Calculated properties

We ran r²SCAN on In₃Ga₂AsSb₄ (Cm) and found that its shortest distance between two atoms is 2.470 Å.
When a (001) slab of Ti₂Cr₂C₃ (C2/m) (9.6-Å-thick slab) is calculated with r²SCAN (remark: doubtful: the cells may be in different spin or electronic states, so their differences needn't come from the stated change), the shortest distance between two atoms is 1.909 Å.
When theta-alumina is calculated with r²SCAN, the shortest distance between two atoms is 1.754 Å.
We ran r²SCAN on SnGe₂Te₆ (C2/c) and found that its shortest distance between two atoms is 2.605 Å.